Calculated properties

Li2ZnSiS4 (I-4) by r2SCAN → high-frequency dielectric constant ε∞ (r2SCAN) 4.36
Mg2Zr3TiC2 (P3m1) by r2SCAN → atomic volume 18.2 A^3/atom